CaSn2N2 [R-3m, no. 166] by r2SCANh => computed band gap 1.88 eV
Pb4SSe2Te [Pmm2, no. 25] by HSE => computed band gap 0.71 eV
Ba3Ga2O6 [I4/mmm, no. 139], fixed Sr3Ga2O6 cell by GGA-PBEsol => computed band gap 1.44 eV
PSeCl [P3m1, no. 156] by HSE06+D3 => computed band gap 1.50 eV
AgAl3 [P21/m] by GGA-PBEsol => computed band gap 0.00 eV
TiRu2RhAl2 [Cmmm, no. 65], -1.2% strain applied along the [010] axis by HSE => computed band gap 0.00 eV
Ag2Al2S2TeSe [P1, no. 1] by B3PW91 => computed band gap 2.79 eV
Cs4RbCuO2Te [P4/mmm, no. 123], strained +3.38% in shear between [110] and [001] by r2SCAN+D3(BJ) => computed band gap 0.96 eV
MgAg2Zn3 [P6/mmm] by HISS+SOC => computed band gap 0.00 eV
Ag2Au2SnPbO4 [C2] by DD-r2SCANH => computed band gap 1.72 eV
W2O2I7Br [P1, no. 1] by HSE => computed band gap 0.30 eV
Na2SnO3 [C2/c] by DFT-LDA => computed band gap 1.87 eV
Cu2CdGeSe3S [P1, no. 1] by GW (G0W0 from r2SCAN) => computed band gap 0.55 eV
AgHgSbO4 [I-4] by HSE (remark: doubtful) => computed band gap 0.23 eV
Cd4SnGeO8 [C2/m, no. 12], ε_biax = +1.5% in the (010) plane by r2SCAN+D3(BJ) => computed band gap 0.84 eV
HgZnTe2 [P-4m2, no. 115], biaxially strained by +3% in the (001) plane, cell otherwise fixed by AM05 => computed band gap 0.00 eV
Sr4As [Pm-3m, no. 221] by HSE => computed band gap 0.00 eV
InGeSb2 [R-3m, no. 166] by r²SCAN => computed band gap 0.00 eV
BaTiNb2O8 [P-3m1] by HSE => computed band gap 4.60 eV
Ti2CdCl4 [C2/m], at 2 GPa by r2SCAN+rVV10 => computed band gap 0.00 eV
BiNbO4 [Cmc21], +2.25% uniaxial strain along [010], other dimensions held by GGA-PBEsol => computed band gap 2.29 eV [experiment: unstrained BiNbO4 (phase not stated): band gap = 2.6 eV]
PdPt3Ag [C2/c, no. 15] by r2SCAN+rVV10 => computed band gap 0.00 eV
MgSc2SiN4 [I-42m, no. 121] by HSE => computed band gap 3.65 eV
Ir2CoNi [C2/m, no. 12], +0.75% strain applied along the [100] axis by BLYP => computed band gap 0.00 eV